Computed values

VW2Al8 in C2/m was studied in r2SCAN, where its magnetisation equals 0.063 T and its spin polarisation at Fermi level equals -45 %.